* adlayer of chd on Ru/Si-terminated CsCl-type RuSi(110), 0.97 nm² cell, chd: 1,3-cyclohexadiene: rev-vdW-DF2 (remark: not checked against measurements) ΔE_ads per adsorbate (mean, 1.0 nm^-2, negative = exothermic) -1.53 eV, ΔE_ads per adsorbate (mean, 2.1 nm^-2, negative = exothermic) -1.38 eV, ΔE_ads per adsorbate (mean, 3.1 nm^-2, negative = exothermic) -0.86 eV
* CO adlayer on the Si-terminated RhSi(011) surface (MnP-type structure, axes b < a < c), cell cross-section 1.58 nm^2: rev-vdW-DF2 (remark: not checked against measurements) ΔE_ads per adsorbate (mean, 0.6 nm^-2, negative = exothermic) -1.28 eV, ΔE_ads per adsorbate (mean, 2.5 nm^-2, negative = exothermic) -1.23 eV, ΔE_ads per adsorbate (mean, 5.1 nm^-2, negative = exothermic) -1.24 eV, ΔE_ads per adsorbate (mean, 10.1 nm^-2, negative = exothermic) -0.96 eV, ΔE_ads per adsorbate (mean, 10.7 nm^-2, negative = exothermic) -0.90 eV, ΔE_ads per adsorbate (mean, 11.4 nm^-2, negative = exothermic) -0.83 eV
* AlF adlayer on Al-terminated Al3Ta(110), cell cross-section 1.4 nm^2: optB88-vdW//rev-vdW-DF2 (remark: not checked against measurements; lies above a mixture of thinner and denser layers in rev-vdW-DF2) ΔE_ads per adsorbate (mean, 2.2 nm^-2, negative = exothermic) -1.58 eV, ΔE_ads per adsorbate (mean, 4.3 nm^-2, negative = exothermic) -1.67 eV
* CO overlayer on Ni(111), cell cross-section 0.85 nm^2: rev-vdW-DF2 (remark: not checked against measurements) ΔE_ads per adsorbate (mean, 1.2 nm^-2, negative = exothermic) -2.01 eV, ΔE_ads per adsorbate (mean, 4.7 nm^-2, negative = exothermic) -2.00 eV, ΔE_ads per adsorbate (mean, 7.1 nm^-2, negative = exothermic) -1.99 eV, ΔE_ads per adsorbate (mean, 9.4 nm^-2, negative = exothermic) -1.98 eV, ΔE_ads per adsorbate (mean, 11.8 nm^-2, negative = exothermic) -1.78 eV, ΔE_ads per adsorbate (mean, 14.2 nm^-2, negative = exothermic) -1.57 eV
* an adlayer of CO on Al-terminated Al3Ti(110), 1.4 nm² cell: optB88-vdW//rev-vdW-DF2 (remark: not checked against measurements; the surface itself rearranges; at best metastable in rev-vdW-DF2; a forced packing, past saturation) ΔE_ads per adsorbate (mean, 15.0 nm^-2, negative = exothermic) -0.65 eV
* adlayer of iPr-dad on Ni-terminated δ-Ni2Si(100) (axes b < a < c), 1.57 nm² cell, iPr-dad: 1,4-diisopropyl-1,4-diazabutadiene: r2SCAN+rVV10//rev-vdW-DF2 (remark: not checked against measurements; the surface itself rearranges) ΔE_ads per adsorbate (mean, 1.9 nm^-2, negative = exothermic) -2.40 eV
* NO overlayer on Ir(111), cell cross-section 1.03 nm^2: RPBE//rev-vdW-DF2 ΔE_ads per adsorbate (mean, 1.0 nm^-2, negative = exothermic) -1.55 eV, ΔE_ads per adsorbate (mean, 3.9 nm^-2, negative = exothermic) -1.49 eV, ΔE_ads per adsorbate (mean, 5.8 nm^-2, negative = exothermic) -1.51 eV, ΔE_ads per adsorbate (mean, 7.8 nm^-2, negative = exothermic) -1.47 eV, ΔE_ads per adsorbate (mean, 9.7 nm^-2, negative = exothermic) -1.40 eV, ΔE_ads per adsorbate (mean, 11.6 nm^-2, negative = exothermic) -1.34 eV
* ethylbenzene/Mo(321) adlayer system, 1.67 nm² cell, PhEt: ethylbenzene: optB88-vdW//rev-vdW-DF2 (remark: not checked against measurements) ΔE_ads per adsorbate (mean, 0.6 nm^-2, negative = exothermic) -2.43 eV, ΔE_ads per adsorbate (mean, 1.2 nm^-2, negative = exothermic) -2.42 eV, ΔE_ads per adsorbate (mean, 1.8 nm^-2, negative = exothermic) -2.43 eV, ΔE_ads per adsorbate (mean, 2.4 nm^-2, negative = exothermic) -2.03 eV